Computed values

formula & space group & functional & remark & result \\
\hline
CsTb5S8 & C2/m, no. 12 & r2SCAN+rVV10 shifted to the HSE06 gap & - & refractive index at long wavelengths 2.29; electronic permittivity 5.23; refractive index at 589 nm 2.41; birefringence at long wavelengths 0.098; birefringence at 589 nm 0.123; Abbe number 13 \\
BaZnZr2N4 & Cmcm & r2SCAN & - & bulk modulus 163 GPa \\
Mn2P2S7 & C2, no. 5 & HSE06 & - & calculated least direct gap 3.23 eV \\
LaPtO3 & C2/m & r2SCAN & - & electron density of states mass 1.2 m_e; effective density of conduction states at 300 K 3.4e+19 per cm³; distance to the next conduction band 1.04 eV; hole mass 1.8 m_e; hole density of states mass 1.8 m_e; effective density of valence states at 300 K 6.2e+19 per cm³ \\
HfTaCo2H6 & Amm2 & r2SCAN & - & states at the Fermi level 0.23 per eV per atom \\
C4H4Mn3O10P2 & P-1, no. 2 & r2SCAN+U+rVV10 & - & other spins edge below the valence band top 0.37 eV; other spins edge above the conduction band bottom 0.23 eV \\
Hf5FeRu4 & P4/mmm, no. 123 & r2SCAN & metallic, and in good metals electrons carry most of the heat & bulk over shear modulus 1.92; longitudinal sound speed 4.99 km/s; transverse sound speed 2.77 km/s; mean sound speed 3.08 km/s; Debye temperature 360 K; minimum lattice thermal conductivity 0.90 W/(m K) \\
Ni3P & I-4, no. 82 & r2SCAN & - & reflectance (450 nm) 47 %; reflectance (550 nm) 54 %; reflectance (633 nm) 54 %; reflectance (650 nm) 55 % \\